Compound; Case; Method; Remark; Kinematic minimum of the He ion energy for producing the threshold recoil [eV]; Kinematic minimum of the Ne ion energy for producing the threshold recoil [eV]; Kinematic minimum of the Ar ion energy for producing the threshold recoil [eV]; Kinematic minimum of the Kr ion energy for producing the threshold recoil [eV]; Kinematic minimum of the Xe ion energy for producing the threshold recoil [eV]; Incident e⁻ energy at the onset of ejection by direct momentum transfer [keV]
surface obtained by adding 6.1 S atoms per nm² to bare Cu(111); recoil ejection of S from the surface, kick along the outward normal to the S atom, which has 3 S-Cu bonds to the surface and is outermost, 0.66 nm² cell at 0 K; r2SCAN molecular dynamics; "this method missed its lab check on differences between elements' cohesive energies; from the kinematics of one elastic head-on hit from behind, so not a sputtering threshold"; 11.8; 4.90; 4.70; 5.80; 7.36; 63.9
α-cristobalite SiO2(101) with 4.9 F per square nanometre, onto which 0.6 HF per square nanometre were added; recoil ejection of H from the surface, kick along the outward normal to the H atom, which has 1 H-O bond to the surface and is outermost, 1.63 nm² cell at 0 K; r2SCAN molecular dynamics; "not checked against measurements; from the kinematics of one elastic head-on hit from behind, so not a sputtering threshold"; 9.97; 35.4; 66.7; 136; 212; 2.94